Computed values

[r2SCAN, of the electrons alone, at long wavelengths] orthorhombic BaTb2ZnO5 (barium terbium zinc oxide) (Pnma, orthorhombic): refractive index = 2.062, linear birefringence = 0.023
[r2SCAN, of the electrons alone, at long wavelengths] orthorhombic PrTa3O9 (praseodymium tantalum oxide) (Cmmm, orthorhombic): refractive index = 2.181, linear birefringence = 0.031
[r2SCAN, of the electrons alone, at long wavelengths] orthorhombic YB3O6 (Ibam, orthorhombic): refractive index = 1.750, linear birefringence = 0.042
[r2SCAN, of the electrons alone, at long wavelengths] triclinic Mg5ScAl7Si5N18 (P1, triclinic): refractive index = 2.074, linear birefringence = 0.042
[r2SCAN, of the electrons alone, at long wavelengths] monoclinic WO3 (P2_1/c, monoclinic): refractive index = 2.308, linear birefringence = 0.318; vs experiment: refractive index = 2.5 (single crystal, 298 K, mean of principal indices, modified Chaulnes method), size of the birefringence = 0.42 (single crystal, 298 K, maximum birefringence, modified Chaulnes method)
[r2SCAN, of the electrons alone, at long wavelengths] trigonal LuAgSe2 (lutetium silver selenide) (P-3m1, trigonal): refractive index = 2.934, linear birefringence = 0.041
[r2SCAN, of the electrons alone, at long wavelengths] tetragonal Na2LiSbS4 (I-42m, tetragonal): refractive index = 2.150, linear birefringence = 0.084
[r2SCAN, of the electrons alone, at long wavelengths] orthorhombic ordered Sr0.5Ca0.5ZrO3 (Pmn2_1, orthorhombic): refractive index = 2.064, linear birefringence = 0.012
[r2SCAN, of the electrons alone, at long wavelengths] rhombohedral Ca2ScAsO6 (R-3, rhombohedral): refractive index = 2.001, linear birefringence = 0.027
[r2SCAN, of the electrons alone] YCuZnP2 (P3m1): refractive index = 3.950, linear birefringence = 0.167
[r2SCAN, of the electrons alone, at long wavelengths] orthorhombic Na3BO3 (Cmc2_1, orthorhombic): refractive index = 1.535, linear birefringence = 0.068
[r2SCAN, of the electrons alone, at long wavelengths] BaCaGe (Pnma): refractive index = 3.780, linear birefringence = 0.148
[r2SCAN, of the electrons alone] chlorargyrite (AgCl): refractive index = 2.127, linear birefringence = 0.000; vs experiment: refractive index = 2.07 (printed as n_e)
[r2SCAN, of the electrons alone, at long wavelengths] tetragonal Na2CuSbS4 (I-42m, tetragonal): refractive index = 2.652, linear birefringence = 0.663
[r2SCAN, of the electrons alone, at long wavelengths] trigonal LiScMgSb2 (lithium scandium magnesium antimonide) (P3m1, trigonal): refractive index = 3.770, linear birefringence = 0.203
[r2SCAN, of the electrons alone, at long wavelengths] olivine-type Mg2GeSe4: refractive index = 2.447, linear birefringence = 0.201
[r2SCAN, of the electrons alone, at long wavelengths] orthorhombic BaTiB2O6 (Pmn2_1, orthorhombic): refractive index = 1.836, linear birefringence = 0.006
[r2SCAN, of the electrons alone, at long wavelengths] CsBaF3 (R3c): refractive index = 1.472, linear birefringence = 0.008
[r2SCAN, of the electrons alone, at long wavelengths] orthorhombic Mg2TaN3 (magnesium tantalum nitride) (Immm, orthorhombic): refractive index = 2.908, linear birefringence = 0.626
[r2SCAN, of the electrons alone, at long wavelengths] cubic ordered Rb0.25Na0.75MgF3 (Im-3, cubic): refractive index = 1.403, linear birefringence = 0.000
[r2SCAN, of the electrons alone, at long wavelengths] monoclinic ordered CuAlSe1.5S0.5 (C2, monoclinic): refractive index = 2.591, linear birefringence = 0.036
[r2SCAN, of the electrons alone, at long wavelengths] monoclinic ZrTi2S6 (zirconium titanium sulfide) (C2/m, monoclinic): refractive index = 3.458, linear birefringence = 1.326
[r2SCAN, of the electrons alone, at long wavelengths] cubic Lu2Ge2O7: refractive index = 2.025, linear birefringence = 0.000
[r2SCAN, of the electrons alone, at long wavelengths] tetragonal Ta2O5 (tantalum oxide) (I4/mmm, tetragonal): refractive index = 2.063, linear birefringence = 0.050; vs experiment: Ta2O5 (phase not stated): refractive index = 2.27 (at 488 nm)